SiO2 on Si(001), Si atom (bonded to 3 O at 1.62 to 1.63 Å and 1 Si at 2.40 Å; 1.3 Å from the defect's centre; 2.4 Å into the amorphous SiO2 from the interface) at an O vacancy (charge 0; 1.4 Å into the amorphous SiO2 from the interface) in a stack; HSE06 ΔSCF (remark: atoms' shifts narrowly missed their lab check; one small model of the interface; the frozen core made Si's shifts 12% too large in test molecules); defect-induced shift in the Si 2p binding energy of the same atom -0.85 eV
diamond cubic Si [Fd-3m], pair made of a gallium substitutional and a sulfur substitutional (GaSi–SSi), charge +1, atom: Si with 3 Si at 2.35 to 2.37 Å and 1 S at 2.36 Å, 2.4 Å from the defect; HSE06 ΔSCF on r2SCAN geometries (remark: such values missed their lab check; one k-point can split like atoms by about 0.3 eV; the frozen core may make Si's shifts 10 to 20% too large); Si 2p XPS chemical shift relative to the defect-free host 1.37 eV
nitrided SiO2 layer on the basal faces of 4H-SiC, Si atom (bonded to 4 C at 1.85 to 1.91 Å; 4.8 Å from the defect's centre; 5.8 Å into the 4H-SiC from the interface at the Si face (0001) of 4H-SiC) at interstitial H (charge -1; 2.5 Å into the 4H-SiC from the interface at the Si face (0001) of 4H-SiC) in a stack; HSE06 ΔSCF (remark: atoms' shifts narrowly missed their lab check; one small model of the interface; the frozen core made Si's shifts 12% too large in test molecules); defect-induced shift in the Si 2p binding energy of the same atom -0.38 eV